Simulation summary

According to r2SCAN with semicore states, an O atom (bonded to 1 In, 1 Ga and 2 Zn at 1.86 to 2.25 Å) in glassy InGaZnO₄ (defect-free, melt-quenched sample 1) (remark: such values missed their lab check; a learned potential made the glass) has a ¹⁷O quadrupole coupling constant (C_Q) of 2.65 MHz.

At the optB88-vdW//r2SCAN+rVV10 level, the reaction [C6H5N]H* + Ru(EtCp)(dmpd) → [C6H5N]Ru(EtCp)* + Hdmpd (Ru(EtCp)(dmpd) = (2,4-dimethylpentadienyl)(ethylcyclopentadienyl)ruthenium) at a full inhibitor layer of aniline (bound by aniline → C6H6N* + ½ H2; 1.9 per nm²) on bare Ru(0001) slab (surface cell area 1.57 nm²) (remark: not checked against measurements) shows an apparent activation energy relative to the separated reactants of 0.93 eV, an Ea from the adsorbed state of 2.07 eV, a final-state energy with products adsorbed, relative to reactants at infinite separation of 0.34 eV and a net reaction energy with reactants and products at infinite separation of -1.02 eV.

According to LDA, zb-GaN:In with In on 4.17% of cation sites (fully relaxed Ga₄₆In₂N₄₈ supercell, one special quasi-random structure) (remark: not checked against measurements) has a lattice constant a of 4.477 Å.

At the PBEsol on rescaled r2SCAN geometries level, a substrate-free layer, 0.72 nm thick, parallel to the (110) plane of Al₃Sc (space group Pm3̄m) (5 atomic layers thick, Al-terminated top and bottom, top side covered with 4.2 ordered H adatoms per nm², current in the [11̄0] direction at 300 K) (remark: not checked against measurements) shows a ballistic conductance per unit width for a Fermi level shift of -0.2 eV of 6.21 G₀/nm, a ballistic conductance per unit width for a Fermi level shift of -0.1 eV of 5.79 G₀/nm, a ballistic conductance per unit width for a Fermi level shift of +0.1 eV of 5.47 G₀/nm and a ballistic conductance per unit width for a Fermi level shift of +0.2 eV of 5.26 G₀/nm.